{"compound": "PbCdSn2Se4", "space_group": "C2/m, No. 12", "method": "PET-OMat-S (machine-learned potential)", "shear modulus (Hill average) [GPa]": 18.80, "Young's modulus (Hill average) [GPa]": 49.68, "Poisson's ratio (Hill average)": 0.321, "longitudinal speed of sound in a polycrystal [km/s]": 3.290, "transverse speed of sound in a polycrystal [km/s]": 1.688, "elastic Debye temperature [K]": 186.6}
{"compound": "Si10GeC", "space_group": "Cm, No. 8", "method": "optB88-vdW", "density of states within about 0.4 eV of the Fermi level [states/eV per atom]": 0.065}